[r2SCAN+SOC] tetragonal Cs2PtF4Cl2 (No. 139): electron effective mass = 0.93 m0
[PET-MAD-S 1.6 (machine-learned potential)] rhombohedral HgGa4P4Se (No. 160), +1.5% biaxial strain in the (0001) plane: softest optical mode frequency at q = 0 (negative if unstable) = 25.48 cm-1
[SCAN+rVV10] orthorhombic O (No. 63), at 6 GPa: volume = 9.4 Å^3/atom
[HSE06+D3] As2Se3 (P-3m1), +1.6% biaxial strain in the (0001) plane: calculated minimum direct energy gap = 0.968 eV, strain energy per atom = 4.704 meV/atom, mean in-plane normal stress in the tension-positive convention = 2.035 GPa; vs measured: unstrained As2Se3 (phase not stated): smallest direct gap = 2.0 eV (single crystal, 300 K, optical absorption)
[optPBE-vdW] Sn3SSe5 (P3m1), on the lattice of Pt3SSe5: electronic DOS in a window of about ±0.2 eV centered on the Fermi energy = 0.117 states/eV per atom
[PBEsol] monoclinic ordered Al0.5In0.5NbO4 (No. 8): volume = 13.0 Å^3/atom
[HSE06] TlSe-type In0.5Ga0.5Te, +2% biaxial strain in the (110) plane: calculated minimum direct energy gap = 0.326 eV, strain energy per atom = 3.823 meV/atom, mean in-plane normal stress in the tension-positive convention = 1.011 GPa
[PBEsol] CsLiGeF6 (P312), +3% biaxial strain in the (0001) plane, other dimensions held: strain energy per atom = 5.272 meV/atom, mean in-plane normal stress in the tension-positive convention = 1.554 GPa
[PBEsol] rhombohedral ScZn2BiO6 (No. 146): bulk modulus B0 = 161 GPa
[r2SCAN] rhombohedral TiNb3C3 (No. 160): E_form = -0.71 eV atom⁻¹
[PBEsol] Ca2PbTe3 (P-3m1): calculated minimum direct energy gap = 1.539 eV
[rev-vdW-DF2] rhombohedral LiTi2C (No. 160): E_form = -0.37 eV atom⁻¹